First-principles data

Crystal	Space group	Case	Theory	Lowest zone-center optical phonon frequency (negative if imaginary) [1/cm]
Cd₄SSeTe₂	P4̄2m, No. 111	+6.75% [001]/[100] shear strain	r2SCAN	39.41
Mg₈Cu₂AlZn	P422, No. 89	-	PBEsol	99.96
FeCo2NiN	P4/mmm	on the lattice of FeCo2PdN	r2SCAN	113.9
InGa4P2As3	R3m	+1.2% biaxial strain in the (0001) plane	MACE-MPA-0 (machine-learned potential)	39.98